Simulation summary

compound & space group & case & theory & remark & result \\
\hline
Ba$_{5}$SbP$_{2}$ & Fmmm & neutral Sb vacancy defect (Vac$_{Sb}$), 32-atom supercell, referenced to the pure elements & HSE06 & doubtful: it includes the strain energy of another functional's geometry & ΔE$_{f}$ 3.7 eV \\
KAuO$_{2}$ (potassium aurate(III)) & Cmcm & (100) face, 10.8 Å thick & HSE06 & - & theoretical band gap 2.7 eV \\
HfSnPt2Se8 & P2/m & Rh substituting for Pt (site 2 of 2), 1 in 4 & HSE06 & - & theoretical maximum gap around the Fermi energy 0.642 eV; theoretical energy separation between the highest filled and lowest empty states 0.000 eV \\
Zr$_{2}$NbPd & P4/mmm & neutral Zr antisite on the Pd site (Zr$_{Pd}$), 32-atom supercell, referenced to the pure elements & PBEsol & - & ΔE$_{f}$ 1.9 eV \\
Sc$_{3}$InO$_{2}$ & Pmmn & neutral Sc interstitial (Sc$_{i}$), supercell size: 24 atoms & HISS+SOC & - & average DOS within approximately ±0.4 eV of the Fermi level 0.394 states/eV per atom \\
Ir2Rh & Immm & (001) surface, 8.1 Å film & PBEsol & - & work function φ 5.0 eV \\
MnNiSn (110) surface & F$\bar{4}$3m & 4.1 Å thick & HSE06 & - & average DOS within approximately ±0.2 eV of the Fermi level 0.462 states/eV per atom; maximum site-projected spin moment 4.296 Bohr magnetons \\
Tl2ZrBr6 & C2/m & Cd substituting for Tl, 1 in 8 & r²SCAN+rVV10 & - & total spin magnetic moment of the cell 1 Bohr magnetons; maximum site-projected spin moment 0.440 Bohr magnetons \\
Y$_{2}$ScGa$_{2}$ & P4/mbm & Sn on the Ga site (Sn$_{Ga}$), 1 in every 12 substituted & r²SCAN+SOC & - & average DOS within approximately ±0.4 eV of the Fermi level 0.806 states/eV per atom \\
IrIn$_{2}$ & - & film with its surfaces parallel to the (110) planes, around 9 angstroms thick, outermost indium swapped out for magnesium & PBEsol & doubtful & average DOS within approximately ±0.2 eV of the Fermi level 0.445 states/eV per atom \\
Zr$_{3}$TiCd$_{2}$Au$_{2}$ & P2$_{1}$/m & - & PBEsol & - & theoretical band gap 0.0 eV \\
ZrGe (zirconium monogermanide) & Cmcm & (010) face, 15.1 Å thick & r²SCAN & - & surface energy σ 1.5 J m-2 \\
chalcopyrite copper indium disulfide & - & Fe on the In site (Fe$_{In}$), 1 in every 8 substituted & PBEsol & - & substitutional energy 0.9 eV \\
Fe$_{2}$Co$_{5}$Ge & Pbam & Sb on the Ge site (Sb$_{Ge}$), 1 in every 4 substituted & LDA & doubtful: it includes the strain energy of another functional's geometry & substitutional energy 1.1 eV \\
Pt$_{4}$NiCu$_{5}$ & C2/m & - & PBEsol & - & ΔH$_{f}$ -0.1 eV atom⁻¹ \\
RhTeBr & P3m1 & nanosheet, 3-layer slab & rVV10 & - & cleavage energy 0.5 J m-2 \\